DFT results

Na3TlLa4Se8 [R-3m, rhombohedral] by r²SCAN+rVV10 => hydrogenic acceptor ionization energy E_A 29.8 meV, acceptor Bohr radius 16.2 Å, hydrogenic donor binding energy 63.0 meV, a_B* of a hydrogen-like donor 7.9 Å, static permittivity ε_s in the screened Coulomb potential of a point charge 14.9
BaPbTeSe [P4mm] by r²SCAN+rVV10 => hydrogenic acceptor ionization energy E_A 2.0 meV, acceptor Bohr radius 66.0 Å, hydrogenic donor binding energy 2.1 meV, a_B* of a hydrogen-like donor 58.1 Å, static permittivity ε_s in the screened Coulomb potential of a point charge 62.9